crystal & space group & functional & theoretical band gap [eV] \\
\hline
Sr4Fe4O11 & Cmmm & DFT-r2SCAN & 0.87 \\
Br1 O1 Rh1 & Pmmn, orthorhombic & DFT-HSE06 & 1.39 \\
Ag1 Al1 Ba2 S4 & P-1, triclinic & DFT-HSE06 & 3.49 \\
Cu1 Fe2 Na1 Se4 & Cm, monoclinic & DFT-r2SCAN & 0.65 \\